formula & system & theory & remark & result \\
\hline
bare (100) face of TiN & C atom (bonded to H, C and N; 3.0 Å above the adsorbate-free surface's top heavy atom) of intact adsorbed imidazole, coverage 0.86 × 10¹⁴ cm⁻² & RPBE ΔSCF on r2SCAN+rVV10 geometries & not checked against measurements; the hole is probably overscreened in this small cell & core-level C 1s binding-energy shift (relative to C bonded to H, C and N in gaseous imidazole, 1.37 and 1.37 Å from its heavy neighbours, after adding the adsorbate-free surface's work function) -1.89 eV \\
gas-phase dissociation ZnMe2(thf) → ZnMe2 + THF & thf: tetrahydrofuran & PBE0-D3(BJ)//ωB97X-D3(BJ) & not checked against measurements & bond cleavage energy at 0 K 0.24 eV \\